First-principles data

* orthorhombic Ca3Ir2Zn3 in Cmcm, #63, (001) face, 14.8 Å slab: DFT (r2SCAN) vacuum work function 3.85 eV
* tetragonal BaY4In5 in P4/mmm, #123, (110) face, 10.7 Å slab: SOGGA vacuum work function 3.31 eV
* hexagonal La2PdCuGe2 in P-6m2, #187, (11-20) face, 4.3 Å slab: DFT-PBEsol vacuum work function 3.89 eV
* Pd2AgSb in Fm-3m, (110) surface, 11.4 Å film: hybrid DFT (HSE06) vacuum work function 4.58 eV
* Zr5NbC6 in C2/m, (010) surface, 4.9 Å film: optPBE-vdW vacuum work function 3.58 eV
* tetragonal HfTiPdCu in P4mm, #99, (110) face, 4.5 Å slab: DFT (r2SCAN) vacuum work function 4.07 eV
* tetragonal CaCoMnGe2 in I-4m2, #119, (100) face, 3.9 Å slab: DFT (LDA) vacuum work function 3.95 eV
* Ta4NiP in P4/mcc, (101) surface, 7.6 Å film: DFT (r2SCAN) vacuum work function 4.23 eV
* trigonal PtAgBi2 in P-3m1, #164, (10-10) face, 3.8 Å slab: hybrid DFT (HSE06) (remark: doubtful) vacuum work function 4.46 eV
* tetragonal La2Rh2Pd in P4/mbm, #127, (100) face, 11.0 Å slab: DFT-PBEsol vacuum work function 3.19 eV
* cubic ordered Mg0.5Zn0.5Ag in Fm-3m, #225, (110) face, 6.8 Å slab: vdW-DF3-opt2 vacuum work function 4.43 eV
* PtCuAl, (110)-oriented slab, ~8 Å thick, outermost Cu replaced by Co: DFT-PBEsol vacuum work function 4.73 eV
* orthorhombic Pd3Ag4 in Immm, #71, (010) face, 5.9 Å slab: DFT-PBEsol vacuum work function 4.80 eV
* monoclinic WTi3Mo2C6 in C2/m, #12, (100) face, 9.2 Å slab: hybrid DFT (HSE06) vacuum work function 3.95 eV
* Zr3NbN4 in R-3m, (11-20) surface, 6.4 Å film: optB88-vdW vacuum work function 3.22 eV
* FePd2Cu, (100)-oriented slab, ~8 Å slab cut parallel to {110} of the tetragonal parent structure, with Ag occupying the outermost Cu sites: DFT-PBEsol vacuum work function 4.82 eV
* orthorhombic NiTi in Pnma, #62, (100) face, 10.2 Å slab: v2-sregTM vacuum work function 3.36 eV
* orthorhombic WVO4 in Pbcn, #60, (010) face, 16.6 Å slab: DFT (r2SCAN) (remark: not the ground state; doubtful: the cells may be in different spin or electronic states, so their differences needn't come from the stated change) vacuum work function 5.07 eV
* YIr4Ga6, (001) film, about 9 Å thick (on the ordered crystal's own axes), with Cd for the outermost Ga: DFT-PBEsol vacuum work function 4.10 eV
* hexagonal La3Rh2CuIn3 in P-62m, #189, (10-10) face, 19.5 Å slab: HSEsol vacuum work function 2.66 eV
* tetragonal WCr8 in I4/mmm, #139, (110) face, 18.2 Å slab: WC vacuum work function 4.63 eV
* orthorhombic La2In in Pnma, #62, (001) face, 9.8 Å slab: BLYP vacuum work function 2.30 eV
* cubic Sc6Si2C in Fm-3m, #225, (111) face, 20.0 Å slab: DFT (r2SCAN) vacuum work function 3.70 eV
* tetragonal WIr8 in I4/mmm, #139, (001) face, 7.7 Å slab: HISS vacuum work function 5.62 eV